Calculated properties

monoclinic MnSe₂O₅ (C2/c), (001)-oriented surface, Se termination above O, from the bulk band edges | r2SCAN+U | IP: 5.75 eV
monoclinic Cs₃AlGe₂O₇ (C2/c), (010)-oriented surface, 2 Cs termination above O | r²SCAN | Δz of surface Cs (positive away from the slab center): -0.15 angstrom
rhombohedral La₁₁Mn₃C₁₈ (R3̄), (112̄0)-oriented surface, half a plane of La termination above 3 C | r²SCAN | Δz of surface La (positive away from the slab center): -0.11 angstrom
VOF3 (P21/c), O vacancy | r2SCAN+rVV10 with HSE06 band edges (remark: further charges may be stable) | ZPL position for hole capture by a center of charge 0: 3.51 eV | relaxation energy for hole capture in charge state 0: 0.81 eV | mean energy of the phonons coupled to hole capture by a centre of charge 0: 65 meV | classical nonradiative hole-trapping barrier (defect charge 0 before capture): 2.25 eV | photoluminescence peak energy for radiative recombination of a valence-band hole with the defect in charge state 0: 2.70 eV | luminescence band width at 300 K for capture of a hole by the defect with charge 0: 0.59 eV
Ca2AgSi3 (Fmmm), (001) surface, ending in half a plane of Ca over AgSi | r²SCAN | Δz of surface Ca (positive away from the slab center): -0.30 angstrom
InGa2N3 (Cmc21), In on Ga's site, in equilibrium with the phases into which the crystal would decompose | r2SCAN with HSE06 band edges | formation energy at the VBM for charge state 0: 0.39 eV
monoclinic SrTi₂O₅ (C2), (001)-oriented surface, half a plane of Sr termination above O | r²SCAN | surface energy averaged over both terminations: 0.82 J/m2 | isotropic part of the mean tensile surface stress: 1.5 N/m
cubic Co₂ZnGe (Fm3̄m), (110)-oriented surface, Co₂ZnGe termination above Co₂ZnGe | r²SCAN | mean in-plane tensile surface stress: 3.1 N/m
monoclinic ScGa₃N₄ (Cm), (010)-oriented surface, ScGa₃N₄ termination above ScGa₃N₄, from the bulk band edges | r²SCAN | electron affinity (EA): 2.71 eV
tetragonal AgCuInGaTe₄ (I4̄), (001)-oriented surface, half a plane of CuIn termination above 2 Te | r2SCAN+rVV10 | surface energy averaged over both terminations: 0.62 J/m2 | isotropic part of the mean tensile surface stress: 0.9 N/m
Cu6Fe2SnS8 (P-4m2), (100) surface, ending in Cu2S2 over CuFe2S2, from the bulk band edges | HSE06 | IP: 6.36 eV
monoclinic Ba₂Pd(AsO₄)₂ (C2/m), (201̄)-oriented surface, Ba termination above O, from the bulk band edges | HSE06 | IP: 5.61 eV
Pa3Rh3Sb4 (I-43d), Ge on Sb's site | r2SCAN with HSE06 band edges | (0/−) charge transition level above the VBM: 0.01 eV | (0/−) charge transition level below the CBM: 0.90 eV
orthorhombic La₃CS₂ (Fddd), (010)-oriented surface, La termination above LaCS₂ | r²SCAN | work function φ: 2.19 eV
orthorhombic SrAl₄O₇ (Pmn2₁), (100)-oriented surface, SrO termination above Al, from the bulk band edges | HSE06 | IP: 7.37 eV
NiAs-type VP, (101̄0)-oriented surface, P termination above 2 V | r²SCAN | work function φ: 5.01 eV
trigonal SrMg₂As₂ (P3̄m1), C(As) center, at the allowed chemical potentials that minimize its formation energy | r2SCAN+rVV10 with HSE06 band edges (remark: further charges may be stable) | formation energy at the VBM for charge state +1: 2.79 eV | formation energy at the VBM for charge state 0: 2.32 eV | formation energy at the VBM for charge state -1: 2.83 eV
monoclinic Pd₂Se (C2/c), (010)-oriented surface, Se termination above 2 Pd | r²SCAN | mean in-plane tensile surface stress: 3.1 N/m
monoclinic VO(SeO₃) (P2₁/c), Vac(O)⁰ center, Wyckoff position 4e at (0.44, 0.51, 0.81), O-rich limit | r2SCAN+U | change in net magnetic moment: 2 Bohr magnetons
lisiguangite (BiCuPtS₃), (010)-oriented surface, BiCuPtS₃ termination above BiCuPtS₃, from the bulk band edges | r²SCAN | electron affinity (EA): 4.57 eV
beta-Si₃N₄, C(Si)-Oᵢ complex | PBE0 (remark: C_Si–O_i(-4) can rearrange into a lower defect; some electrons of C_Si–O_i(-4) may be the host's own; C_Si–O_i(-4) may not be converged; C_Si–O_i can rearrange into a lower defect; the host may rearrange around O_i(-2)) | binding energy for (C(Si)–Oᵢ)⁴⁻ formed from C(Si)²⁻ + Oᵢ²⁻ (energy released on pairing): -0.86 eV
InVO4 (Cmcm), N on O's site, site 8g at 0.24 0.98 0.25, in the growth that favours it most | r2SCAN with HSE06 band edges | defect formation energy E^f for a mid-gap Fermi level: 3.42 eV
tetragonal LuB₂C₂ (P4/mbm), (001)-oriented surface, half a plane of Lu termination above B₂C₂ | r²SCAN | γ_surf: 1.73 J/m2
trigonal AgInP₂Se₆ (P3̄1c), Hᵢ center, at the allowed chemical potentials that minimize its formation energy | r2SCAN+rVV10 with HSE06 band edges | defect formation energy E^f for a mid-gap Fermi level: 1.40 eV